Computed values

| Formula | Space group | Theory | Result |
|---|---|---|---|
| cubic double perovskite Ba2GdRuO6 | - | DFT (r2SCAN) | mean Bader basin volume (Ba) 22.9 Å³; mean Bader basin volume (Gd) 13.6 Å³; mean Bader basin volume (Ru) 9.6 Å³; mean Bader basin volume (O) 13.3 Å³ |
| cubic V6MnFe | Pm-3, No. 200 | DFT (r2SCAN) | interband ε2 (3 eV) 18; interband ε2 (5 eV) 9.3 |
| trigonal NaBaPuCl6 | P-31c, No. 163 | r2SCAN+U | band centre from the valence band top (filled shells, Cl 3p) -2.66 eV |
| orthorhombic CsScAmSe5 | Cmcm, No. 63 | r2SCAN+rVV10 | electrons per atom (filled shells, Se 4p) 4.5; band centre from the Fermi level (filled shells, Se 4p) -2.22 eV |
| tetragonal SrRu2Zn2B | P4/mmm, No. 123 | DFT (r2SCAN) | nearest neighbours (Ru–B) 2.10 Å; nearest neighbours (Ru–Zn) 2.56 Å; nearest neighbours (Sr–B) 2.83 Å |
| RbPtP | P-6m2 | r2SCAN+rVV10 | volume 25.1 Å³/atom |
| tetragonal SrLaCu2O5 | P4/mmm, No. 123 | DFT (r2SCAN) | nearest neighbours (Cu–O) 1.94 Å; nearest neighbours (La–O) 2.50 Å; nearest neighbours (Sr–O) 2.74 Å |
| tetragonal Sc6ZrIn | P4/mmm, No. 123 | DFT (r2SCAN) | mean Bader basin volume (Sc) 17.7 Å³; mean Bader basin volume (Zr) 43.9 Å³; mean Bader basin volume (In) 40.5 Å³ |
| monoclinic FrGa3Cl8 | C2/m, No. 12 | r2SCAN+rVV10 | energy above hull 49 meV/atom; density 3.16 g/cm³; formation energy with spin-orbit coupling -1.492 eV/atom |
| monoclinic C12H2AgCl2N4 | P2/c, No. 13 | r2SCAN+rVV10 | colour CIELAB (L*) 38; colour CIELAB (a*) 5; colour CIELAB (b*) -19; colour CIELAB (C*) 20 |
| orthorhombic MgRh5Zn6 | Immm, No. 71 | DFT (r2SCAN) | volume 13.6 Å³/atom |
| orthorhombic Ta5Ru6Pd | Immm, No. 71 | DFT (r2SCAN) | resistivity times mean free path along worst axis 36.1 ×10⁻¹⁶ Ω m² |